Computed values

Within derived from HSE06, and from the study of doping limits (r²SCAN+rVV10, against HSE06's band edges), ordered Mg0.2Zn0.8Te in I-4 is found to have a doping-limit window width of 2.24 eV.
Within r²SCAN+rVV10, Rb2PdS8 in I4_1/acd is found to have a net spin moment of 0.00 μB per atom.
Within r²SCAN+rVV10, Sc4SiS2 in R-3m is found to have a shear modulus μ of 27 GPa and an elastic modulus of 74 GPa.
The (221) surface of ZrCuGa2 in P4/mmm was studied in r2SCAN, where its work function equals 3.95 eV.
Within r2SCAN, CeTmRu in Pnma is found to have a formation energy of -0.47 eV atom⁻¹.
Within r2SCAN, N6S5 in C2/c is found to have a volumetric mass density of 2.19 g/cm^3, an E_hull (compound itself excluded from the hull) of 692 meV/atom and an atomization energy per atom of 3.27 eV atom⁻¹.
Within r2SCAN, PbZrO4 in P2/c is found to have an average volume per atom of 13.2 Å^3/atom.
Pd5Al2Si in Pnma (NM calculation) was studied in r2SCAN, where its volumetric mass density equals 8.96 g/cm^3, its atomization energy per atom equals 4.81 eV atom⁻¹ and its density of states at the Fermi energy equals 0.353 per eV per atom.
BiGaTeO6 in P-31c was studied in r2SCAN, where its average volume per atom equals 12.8 Å^3/atom.
ordered Ga0.5Al0.5As0.5P0.5 in I2_12_12_1 was studied in HSE06, where its average volume per atom equals 21.6 Å^3/atom.
Within r2SCAN, the (11-1) surface of Hf3SnO8 in P1 is found to have a surface energy σ of 1.35 J/m².
Within r2SCAN, YRhIn2 in Cmcm is found to have a formation energy of -0.73 eV atom⁻¹.
Within r2SCAN, LiNi4Zn3 in Pmmm is found to have a net spin moment of 0.00 μB per atom.
InSbSe3 in Cmc2_1 was studied in r²SCAN+rVV10, where its volumetric mass density equals 5.87 g/cm^3, its E_hull (compound itself excluded from the hull) equals 22 meV/atom and its atomization energy per atom equals 3.16 eV atom⁻¹. In the lab, InSbSe3 (α, orthorhombic) shows a density of 6.07 g/cm³.
The (110) facet of CsCl-type NiAl (slab: large) was studied in RPBE, where its ΔE_Cl (RPBE) equals -0.67 eV, its OH adsorption energy (RPBE) equals -0.29 eV and its ΔE(*Cl) − ΔE(*OH) (GGA-RPBE) equals -0.379 eV.
Within r2SCAN, helium at an interstitial site in Ta5Ge3 in I4/mcm is found to have a single-atom helium binding energy in the host of -3.74 eV, a volume occupied by a single inserted He atom of 6.8 Å^3 and a change in total magnetic moment of the cell on adding one He atom of 0.00 μB.
Ta2N in P-31m was studied in PBEsol, where its bulk modulus K equals 305 GPa. In the lab, Ta2N (phase not stated) shows a bulk modulus of 360 GPa.
3R-CuRhO2 was studied in HSE06, where its calculated E_g^dir equals 3.00 eV.
Li3BaIn9 in C2/m was studied in r2SCAN, where its shear modulus μ equals 17 GPa and its elastic modulus equals 45 GPa.
Within r2SCAN, LiRh31 in Pm-3m is found to have a net spin moment of 0.00 μB per atom.
Ti8N in P-3m1 was studied in r2SCAN, where its volumetric mass density equals 4.62 g/cm^3, its atomization energy per atom equals 5.17 eV atom⁻¹ and its density of states at the Fermi energy equals 0.621 per eV per atom.
The (411) facet of Pd8Ge in I4/mmm was studied in RPBE, where its surface energy σ equals 1.08 J/m².
Ti5TaN6 in C2/m was studied in r²SCAN+rVV10, where its average volume per atom equals 9.6 Å^3/atom.
KLaPdO3 in C2/m was studied in r2SCAN, where its volumetric mass density equals 5.74 g/cm^3, its E_hull (compound itself excluded from the hull) equals -15 meV/atom and its atomization energy per atom equals 5.08 eV atom⁻¹.